DFT results

| compound | case | method | remark | In 3d chemical shift in binding energy, referenced to the average of all In sites in the defect-free film [eV] |
|---|---|---|---|---|
| a-InGaZnO4 | In atom (with a share of the trapped electrons; neighbours O at 2.18, 2.32 and 2.46 Å; nearest metal Zn at 3.08 Å; 2.35 Å from the defect) at an O vacancy holding two H (charge 0; as one H on metal and a hydroxyl; the missing O was bonded to 3 In; nearest metals In at 2.0 Å, In at 2.1 Å, In at 2.3 Å, Zn at 3.0 Å and Zn at 3.2 Å) | LAK ΔSCF on r²SCAN geometries | not checked against measurements; a learned potential made the glass; it may ionize in a larger cell; includes a lasting rearrangement of the glass | -0.85 |